Simulation summary

freestanding (001)-oriented tetragonal Hf₀.₅Zr₀.₅O₂ (P42/nmc) thin film with a thickness of 6 cation layers, indices based on a 3.6 × 3.6 × 5.2 Å unit cell, layered Hf/Zr ordering, 1 adsorbed H₂O per face, 26 Å² surface cell | PBEsol on r2SCAN+rVV10 geometries (remark: not checked against measurements) | parent-crystal ΔE vs. bulk monoclinic (P21/c) 106.7 meV per cation
hydroxylated monoclinic HfO2(-111), with 2.3 terminal OH and 2.3 bridging OH per nm², reaction O-H* + TiCl4 → O-TiCl3* + HCl (first ligand exchange), 1.31 nm² cell | HSE06-D3(BJ)//r2SCAN+rVV10 (remark: r2SCAN+rVV10 missed its lab check on barriers; a lower path may exist) | Ea from the adsorbed state 0.40 eV | transition-state energy relative to the separated reactants -1.71 eV | backward barrier from the adsorbed products 0.77 eV